{"compound": "Co13Cu3", "space_group": "Amm2", "method": "r2SCAN meta-GGA", "largest atomic magnetic moment [μB]": 1.95, "μ0M [T]": 1.56, "abs(P(EF)) [%]": 65, "energy of the lowest non-ferromagnetic order relative to the ferromagnetic state [meV per magnetic atom]": 76.7}
{"compound": "YNiO3", "space_group": "Pnma", "method": "r2SCAN meta-GGA", "largest atomic magnetic moment [μB]": 0.94, "μ0M [T]": 0.22, "abs(P(EF)) [%]": 100, "energy of the lowest non-ferromagnetic order relative to the ferromagnetic state [meV per magnetic atom]": 43, "experiment": "YNiO3 (phase not stated): ordered moment = 0.7 μB (for Ni, Ni4+ site, contracted octahedra, neutron diffraction)"}